a Zn3Rb2O4(112) slab (space group Ibam) was studied in r2SCAN+rVV10, where its surface energy equals 0.70 J/m².
P-doped ZnTe (10^19.87 cm⁻³) grown at 1000 °C with an anion share of 0.2 was studied in HSE (33% exact exchange) defect energies in mass action, where its log10 of the holes per cm³ equals 19.77, its log10 of the compensating charge per cm³ equals 18.96 and its supersaturation equals 0.0653 eV.